First-principles data

| crystal | space group | system | theory | result |
|---|---|---|---|---|
| HgSiO3 | R32 | - | r2SCAN | density 8.598 g/cm³; mean distance to the nearest neighbour 1.901 Å; lattice constant a 5.354 Å; lattice constant c 12.91 Å; mean distance from the Si site to its 6 nearest neighbours 1.837 Å |
| Ti3Ta3C4Si2 | P3m1 | - | PBEsol | density of states within about 0.4 eV of the Fermi level 0.379 states/eV per atom |
| stannite-type Cu2CdSnSe4 | - | +3% uniaxial strain along [110] | PBEsol | energy relative to the unstrained cell 4.016 meV/atom; uniaxial stress, positive in tension 1.843 GPa |
| VPt3Se8 | P-3m1 | +1% uniaxial strain along [1-100] | optB86b-vdW | net moment 0.14 μB per atom |